Computed values

At the r2SCAN meta-GGA level, a Ga atom (bonded to 4 O; 2.86 Å from the defect) at an O vacancy with one H 2.5 Å away (charge -1; as H on metal; the missing O was bonded to 1 Ga and 2 Zn; the metals nearest to the vacant site are Ga at 1.6 Å, Zn at 1.7 Å, Zn at 2.2 Å, Ga at 2.9 Å and Ga at 3.3 Å) in a-Ga-Zn-O (cation ratio Ga:Zn = 1:1) (remark: not checked against measurements; a learned potential made the glass; metals trap two of the electrons; without the cell's charged background, about 0.2 eV higher per unit of positive charge; with the core hole its sign may differ) shows an initial-state gallium 1s core-electron binding energy minus its mean value in the film without defects of 0.03 eV and a change in the atom's initial-state Ga 1s binding energy on introducing the defect of -0.17 eV.

According to r2SCAN meta-GGA, a Ga atom (bonded to 4 O; 3.73 Å from the defect) at an O vacancy (charge +2; the missing O was bonded to 1 In and 2 Ga; nearest metals Ga at 2.1 Å, Ga at 2.4 Å, In at 2.5 Å, Ga at 3.6 Å and Ga at 3.6 Å) in a-In-Ga-O (cation ratio In:Ga = 1:5) (remark: not checked against measurements; a learned potential made the glass; includes a lasting rearrangement of the glass; without the cell's charged background, about 0.2 eV higher per unit of positive charge; with the core hole its sign may differ) has an initial-state gallium 1s core-electron binding energy minus its mean value in the film without defects of -0.17 eV and a change in the atom's initial-state Ga 1s binding energy on introducing the defect of 0.03 eV.